Computed values

Q: What does r²SCAN+rVV10 give for the reaction Sn-O-H* + TiCl4 → Sn-O-TiCl3* + HCl (next cycle's ligand exchange; following O-H* + SnCl4 → O-SnCl3* + HCl and then O-SnCl3* + H2O → O-SnCl2(OH)* + HCl and then O-SnCl2(OH)* + H2O → O-SnCl(OH)2* + HCl and then O-SnCl(OH)2* + H2O → O-Sn(OH)3* + HCl; the grafted Sn is bonded to one O and one OH of the surface) on α-cristobalite SiO2(101) surface with 4.9 single silanol groups/nm² (lateral cell size 1.63 nm²) (remark: the starting surface has a lower form)?
A: The slab HOMO energy vs. vacuum after reaction (any gas-phase product removed) is -8.21 eV, the lowest unoccupied eigenvalue of the final-state slab (E_vac = 0, any gas-phase product removed) is -3.95 eV and the reaction-induced change in the cell's outward surface dipole, with any gaseous byproduct removed, relative to the surface before the step is -0.49 e Å.